Simulation summary

When Re substituting for Zn in LiNbO3-type ZnSnO3 (R3c) (1 in 8) is calculated with HSE06, the computed widest gap near the Fermi level is 1.499 eV, the computed gap between filled and empty levels is 1.057 eV and the net spin moment of the cell is 3 μB. In the lab, undoped ZnSnO3 (R3c) shows a band gap of 3.4 eV. When KCdCl3 (Imma) is calculated with SCAN+rVV10, the computed widest gap near the Fermi level is 3.025 eV and the computed gap between filled and empty levels is 3.025 eV. We ran r2SCANh on BaV3O8 (P21/m) (remark: doubtful) and found that its computed widest gap near the Fermi level is 2.167 eV. When Cl substituting for O (site 3 of 4) in SrZrGe2O7 (C2) (1 in 21) is calculated with DD-RSH-CAM, the computed widest gap near the Fermi level is 3.445 eV, the computed gap between filled and empty levels is 3.300 eV, the net spin moment of the cell is 1 μB and the largest spin moment on one atom is 0.301 μB.